First-principles data

Crystal; Symmetry; System; Functional; Remark; Result
unmodified platinum (111); -; ordered monolayer of the phosphonic acid C11H26NO3P (R-PO(OH)2 → RPO3H* + ½ H2, R = 11-aminoundecyl), coverage 3.75 molecules nm⁻², 1 per surface cell; rev-vdW-DF2; "this kind of calculation missed its lab check; such changes were mostly too negative"; work-function modification Δϕ due to the coating -2.40 eV
alpha-Al2O3; -; substitutional Au on the Al site, charge +1, spin 1/2, about C1 symmetry, nucleus: O with 3 Al at 1.82 to 1.95 Å and 1 Au at 2.10 Å, 2.1 Å from the atom with the most spin; HSE06; -; "isotropic part of the ¹⁷O hyperfine tensor -82.4 MHz; ¹⁷O dipolar hyperfine coupling T (A∥ = a_iso + 2T) -37.4 MHz; eQV_zz/h at the ¹⁷O nucleus -4.12 MHz; quadrupole asymmetry parameter 0.74; atomic spin population (Voronoi partitioning) 0.210 electrons; PAW-sphere s spin population of the atom 0.011 electrons"
reduced-density amorphous InGaZnO4 (ρ = 5.53 g cm⁻³); -; "O atom (of a hydroxyl; neighbours Zn at 1.98 Å (which has 4 O), In at 2.15 Å (5 O), In at 2.49 Å (6 O); H at 1.020 Å; 1.02 Å from the defect) at interstitial H (charge +1; as a hydroxyl; nearest metals Zn at 2.3 Å, Ga at 2.5 Å, In at 2.6 Å, Zn at 2.8 Å and In at 2.9 Å)"; LAK with a full core hole on r2SCAN geometries; "such values missed their lab check; a learned potential made the glass"; "O K-edge NEXAFS onset shift referenced to the same atom without the defect 1.97 eV; shift in the center of gravity of the O K-edge absorption relative to the same atom without the defect 1.01 eV"
TiC; Fm-3m; substitutional Ga on the C site, chemical potentials bounded by the elemental phases or spontaneous vacancy formation, competing compounds not considered; r²SCAN; not checked against measurements; "heat of solution of bulk gallium at the Ti-rich limit 3.07 eV; heat of solution of bulk gallium at the C-rich limit 3.87 eV"
Fe_Ga-H complex near the a-HfO2/a-InGaZnO4 interface; -; within non-crystalline InGaZnO4, 2.9 Å from interface no. 1; HSE06; "one site in one model; this method missed its lab check"; a_iso (57Fe, atom with the most spin, q = 0) -30.1 MHz
Si–N bond cleavage by aqueous HF2⁻ in the silicon nitride cluster model Si(OH)3-NHSiH3; -; no further explicit waters, etchant at 1 mol/L, associative path; ωB97M-V/SMD//B3LYP-D4; "this method missed its lab check; with so few waters the separated reactants lie too high, so the etchant seems too reactive"; ΔG(separated reactants → product complex) at 25 °C -48.1 kJ/mol
amorphous In-Ga oxide (In:Ga = 1:2); -; "O atom (bonded to 2 In and 1 Ga; 1.59 Å from the defect) at interstitial H (charge +1; as a hydroxyl; nearest metals In at 2.5 Å, In at 2.5 Å, In at 2.7 Å, Ga at 2.7 Å and Ga at 2.7 Å)"; HSE06 on r2SCAN geometries; "such values missed their lab check; a learned potential made the glass"; C_Q(¹⁷O) 4.13 MHz
gas-phase dissociative ionization e⁻ + W(C2Me2)(CO)5 → W(C2Me2)(CO)4⁺ + CO + 2 e⁻; -; C2Me2: 2-butyne; PBE0-D3(BJ)//ωB97X-D3(BJ); not checked against measurements; thermodynamic energy threshold E_thr at 0 K 8.28 eV
pristine Cu2O (111) facet; -; "C atom (in C5HF6O2; bonded to H and 2 C) of reacted hexafluoroacetylacetone (enol) (split into C5HF6O2 (on Cu) and H (on O)), surface concentration Γ = 0.81 nm⁻²"; r2SCAN on r2SCAN+rVV10 geometries; "another termination may be more stable; the surface is metastable, as it has a lower form; includes a rearrangement of the slab; other products may be lower"; ground-state Bader charge of C 0.06 e
gaseous Ga(CH2tBu)Cl2; -; name: dichloro(neopentyl)gallium; binary-encounter-Bethe (BEB) theory on G0W0 levels//ωB97X-D3(BJ); not checked against measurements; "kiz (Maxwellian, Te = 2 eV) 3.9e-16 m³/s; kiz (Maxwellian, Te = 3 eV) 3.9e-15 m³/s; kiz (Maxwellian, Te = 5 eV) 2.9e-14 m³/s; kiz (Maxwellian, Te = 10 eV) 1.6e-13 m³/s"
aqueous cleavage of the In-N bond of InCl2(H2O)-NHIn(OH)2(H2O) (a cluster model of InN) by H2O2 (keeping its O-O bond); -; 3 additional explicit waters, etchant concentration 1 mol/L, via initial coordination of the entering group to the metal; LC-ωPBE-D3(BJ)/SMD//B3LYP-D4; "this method missed its lab check; the metal has fewer neighbors than in many solids, so may react far more easily than its film; the metal may hold too few waters; ωB97M-V's barriers on metals are below measured ones; forms with a further bridge, which can be much lower, were left out"; "free energy of activation ΔG_act (25 °C, max. rise from reactants or any prior minimum) 66.0 kJ/mol; log10 of the Eyring rate constant per bond (s⁻¹) at 25 °C and 1 M etchant 1.2"
In-Zn-O in the amorphous phase (In:Zn at. ratio 1:2); -; "nearest metal to an H on metal at an O vacancy holding one H (charge -1; with two electrons trapped on metals)"; HSE06 ΔSCF on r2SCAN geometries; "not checked against measurements; a learned potential made the glass; most sites may ionize in a larger cell; some sites include a lasting rearrangement of the glass; most sites are probably less stable than at charge +1"; 1-standard-deviation spread of the Zn 2p XPS chemical shift over the 23 sites at which that atom is zinc 0.20 eV
Si(110) with a single hydrogen atom chemisorbed on each first-layer silicon atom; -; etch step H2O2(g) → H2O (near the surface, with no covalent bond to it) + O (on the site's own Si and its neighbour Si), with the surface's Si-Si (the named bond) parted (the first reaction of H2O2 near the Si-Si chain bond of (*Si)(*SiH)2SiF), cell area 1.25 nm²; HSE06-D3(BJ)//r2SCAN+rVV10; not checked against measurements; "adsorption energy of the pre-reaction complex (negative if exothermic) -0.23 eV; reaction energy from separated reactants to product -4.96 eV"
vapor-phase ligand metathesis of Hf(CH3)2F2 with Al(CH3)3 giving Hf(CH3)3F and Al(CH3)2F; -; -; PW6B95-D3(BJ)//ωB97X-D3(BJ); not checked against measurements; 298 K reaction enthalpy 33.7 kJ/mol
In-Ga-Zn oxide (amorphous, 3:2:1 metal atomic ratio); -; "O atom (bonded to 1 In, 1 Ga and 2 Zn; 3.33 Å from the defect) at an O vacancy with one H 6.8 Å away (charge +1; as H on metal; the missing O was bonded to 2 In, 1 Ga and 1 Zn; the metals nearest to the vacant site are Zn at 1.9 Å, In at 1.9 Å, Ga at 2.3 Å, In at 2.5 Å and In at 3.4 Å)"; r²SCAN; "such values missed their lab check; a learned potential made the glass; includes a lasting rearrangement of the glass"; "C_Q(¹⁷O) 2.02 MHz; η (EFG) 0.34"
monoclinic ZrO2; -; substitutional Os on the Zr site, defect charge +1, electron spin 3/2, point symmetry ~C1; DD-PBE0 on HSE06 geometries; -; "spin population summed over all O atoms 0.85 electrons; spin population summed over all Os atoms 2.09 electrons; spin population summed over all Zr atoms 0.06 electrons"
HfSiO4; I41/amd; F on O's site next to interstitial H, charge -1, spin 1/2, about C1 symmetry, nucleus: Hf with 7 O at 2.16 to 2.34 Å and 1 F at 2.26 Å, with the most spin; HSE06; this charge is never the stable one; "atomic spin population (Voronoi partitioning) 0.599 electrons; PAW-sphere s spin population of the atom 0.004 electrons; PAW-sphere p spin population of the atom 0.004 electrons; atomic d spin population ρd (PAW sphere) 0.573 electrons"
pristine GaN (10-10) facet; -; "F atom (bonded to W; F-W 1.95 Å; one of 2 alike) of intact adsorbed WF6, surface concentration Γ = 1.01 nm⁻²"; PBEsol ΔSCF on r2SCAN+rVV10 geometries; "its lab check passed, but had no case like this; partly dissociated, with a bond stretched by over 18%; less sure, as electrons probably drifted into a level that the hole pulls down"; BE(F 1s) relative to E_vac of the surface prior to adsorption (single-line experimental calibration) 689.77 eV
Al diffusion along the coherent interface of Cu(111) with two sheets of h-BN; -; 1:1 surface unit cells, twist angle 0°, in-plane strain in BN of 0.7% and 0.7%; RPBE+D4; "the same calculation in r2SCAN missed its lab check; an idealized interface"; "relative stability of substitutional Al (energy above the lowest-energy Al state there) 0.00 eV; relative stability of the Al_Cu–V_Cu pair (energy above the most stable Al state there) 1.22 eV; energy of the Al interstitial/interstitialcy relative to the lowest-energy Al configuration there 1.43 eV"
In-Ga-Zn oxide (amorphous, 5:1:6 metal atomic ratio); -; "O atom (bonded to 4 Zn; 2.85 Å from the defect) at two interstitial H from a split H2 (charge 0; as one H on metal and a hydroxyl; the metals nearest to either H are Zn at 1.7 Å, Zn at 1.8 Å, In at 2.7 Å, Zn at 2.7 Å and Zn at 2.7 Å)"; r²SCAN; "not checked against measurements; a learned potential made the glass; with the core hole its sign may differ"; "initial-state chemical shift of the O 1s binding energy from its mean in the defect-free film 0.34 eV; O 1s binding energy shift in the initial-state approximation, relative to the same atom without the defect -0.23 eV"
Ru2Si; Pnma; free-standing 0.61 nm diameter [100] nanowire, 12 atoms per repeat, as Ru8Si4; PBEsol on rescaled r2SCAN geometries; functionals differ widely on its moments; density of states at the Fermi level 1.93 states/(eV atom)
amorphous In-Zn oxide (In:Zn = 1:5); -; "In atom (bonded to 5 O; 2.87 Å from the defect) at an O vacancy holding one H (charge +1; as H on metal; the missing O was bonded to 2 In and 2 Zn; nearest metals Zn at 2.0 Å, Zn at 2.0 Å, In at 2.2 Å, In at 2.9 Å and Zn at 3.2 Å)"; HSE06 on r2SCAN geometries; "such values missed their lab check, which had only other elements; a learned potential made the glass"; indium-115 quadrupolar coupling C_Q 258 MHz
P-4m2 InAlP2 with 3.4×10²⁰ Ge atoms/cm³ occupying 3.12% of the Al positions; -; neutral dopants arranged periodically in an ordered alloy, fixed undoped r2SCAN cell, without spin-orbit interaction; r²SCAN; not checked against measurements; calculated ΔEg on doping (host-like band edges) -0.003 eV
NiSi2; Fm-3m; substitutional Zn on the Si site; r²SCAN; -; "Zn Bader charge 0.39 e; magnetic moment on the Zn atom 0 μ_B; relaxation volume -1.7 Å^3; shortest zinc-nickel distance 2.43 Å; shortest zinc-silicon distance 2.66 Å"
Ru/o-Hf0.5Zr0.5O2/Ru stack in short circuit ((111)-oriented Pca2_1 film, (0001)-oriented metal); -; 6 cation planes thick, ordered alloy, hcp Ru strained to fit the film, abrupt single-domain model, polarization counted from cubic fluorite, with Ta in place of the metal of the electrode's first plane at its top interface, polarized toward the top interface, planes counted from the interface that the polarization points away from; r2SCAN+rVV10; "not checked against measurements; the film became distorted at an interface"; "local density of states at the Fermi energy in cation plane 1 0.092 per eV per cation; local density of states at the Fermi energy in cation plane 2 0.0054 per eV per cation; local density of states at the Fermi energy in cation plane 3 0.00030 per eV per cation; local density of states at the Fermi energy in cation plane 4 0.00032 per eV per cation; local density of states at the Fermi energy in cation plane 5 0.0078 per eV per cation; local density of states at the Fermi energy in cation plane 6 0.13 per eV per cation"
amorphous ZrO2 film between (111)-oriented platinum electrodes; -; "O atom (bonded to 4 Zr at 2.07 to 2.43 Å; 3.7 Å into the amorphous ZrO2 from the electrode's outer plane) in a stack"; r2SCAN ΔSCF; "atoms' shifts narrowly missed their lab check; one small model of the interface; the shift's zero is unsure by a few tenths of an eV"; O 1s core-level shift with respect to the mean binding energy in a-ZrO2 3–5.5 Å from the metal 0.89 eV
reaction NiCp(NO)* → Ni(Cp)* + NO* on Ni-terminated δ-Ni2Si(100) (axes b < a < c) precovered with 3.8 Cl per nm²; -; supercell area of 1.05 nm²; optB88-vdW//rev-vdW-DF2; "the same calculation in rev-vdW-DF2 missed its lab check on clean surfaces' barriers; the layer rearranges into a higher form than its reference, and a lower one may exist; an adsorbate's ring lies on the surface, and has nearly left its metal"; activation energy from the adsorbed reactant 0.59 eV
stibnite Sb2S3; Pnma; O interstitial, μi = μi(pure element) for every species; HSE06; "a lower state may be missing; not checked against measurements"; "ΔHf (EF = E_VBM + Eg/2) -0.66 eV; ground-state defect charge for EF − EV = Eg/2 -2 e; formation energy at the VBM for charge state +4 -2.54 eV; formation energy at the VBM for charge state 0 -0.42 eV; formation energy at the VBM for charge state -2 1.17 eV"
hydroxylated monoclinic HfO2(-111), with 2.3 terminal OH and 2.3 bridging OH per nm²; -; "reaction O-AlEt2* + H2O → O-AlEt(OH)* + C2H6 (co-reactant's ligand exchange; following O-H* + AlEt3 → O-AlEt2* + C2H6; the grafted Al is bonded to one O and one OH of the surface), cell area 1.31 nm²"; r2SCAN+rVV10; -; "saddle-point distance R(H···C) of the bond formed in the reaction 1.37 Å; saddle-point distance R(Al···O) of the bond formed in the reaction 3.06 Å; saddle-point distance R(O···H) of the bond broken in the reaction 1.26 Å; saddle-point distance R(Al···C) of the bond broken in the reaction 2.14 Å; lower bound on the imaginary frequency of the transition state 947 cm⁻¹"
the sixth intermediate in the aqueous cleavage of the Si-N bond of Si(NH2)3-N(SiH3)2 (a cluster model of silicon nitride) by HF with H3PO4; -; "3 further explicit waters, etchant at 1 mol/L, its parts already together, associative path; at this point: adduct"; B3LYP-D4/C-PCM; -; distance between the central Si and the leaving N 1.814 Å
oxygen vacancy (V_O) close to the interface between amorphous La2O3 and amorphous SiO2; -; 4.0 Å from interface 2 in a-La2O3, coordinated by 4 La; r²SCAN; "one site in one model; the glass itself may hold the carrier; the same calculation in HSE06 missed its lab check"; defect level (0/-1) above EV of a-La2O3 3.52 eV
reactant complex of the gas-phase abstraction Rh(C2H4)2(acac) + O → Rh(CH3C(O)CHC(CH2)O)(C2H4)2 + OH; -; "triplet; acac: acetylacetonate"; PW6B95-D3(BJ)//ωB97X-D3(BJ); not checked against measurements; enthalpy relative to the separated reactants at 298 K -103.2 kJ/mol